DFT results

| Formula | Case | Functional | Remark | E_B(Ru 3d5/2) − E_B(substrate Ru 3d5/2) [eV] |
|---|---|---|---|---|
| clean (110)-oriented RuAl surface | surface Ru atom (bonded to 6 Al and 4 Ru, and to Hf of the adsorbate; 0.1 Å below the adsorbate-free surface's top heavy atom) beside reacted HfCl4 (split into Cl3Hf (on Al and Ru) and Cl (on Al and Ru)), adsorbate coverage of 1.00 per nm² | PBEsol ΔSCF on r2SCAN+rVV10 geometries | its lab check passed, but had no case like this; other products may be lower | 0.14 |